Computed values

formula; symmetry; system; functional; result
In1 La2 Mg1 N1; #123; -; DFT-PBEsol; K_0 73 GPa
magnesium sesquicarbide; #12; (100) plane strained biaxially by +3%; WC; "E(ε) − E(0) 8.118 meV per atom; ⟨σ_∥⟩ (tension positive) 3.726 GPa"
Ca3InO; Pm-3m; at 6 GPa; DFT (LDA); density of states within about 0.2 eV of the Fermi energy 0.775 states/eV per atom
Cd3 Te4 Zn1; #156; -; LMBJ; electron band mass 0.15 m_0
Rb2PdAuF6; Fm-3m; -; DFT-HSE06; E_form -1.76 eV/atom
C1 Si1 Sn1; #164; -; MS1; E_form 0.64 eV/atom
Cu3 Hg2 Ir1; #166; -; DFT (LDA); V/N 14.6 Å³ per atom
CaMnF6; R-3; +1.5% biaxial strain in the (0001) plane, other dimensions held; DFT-PBEsol; total magnetic moment per atom 0.38 μB/atom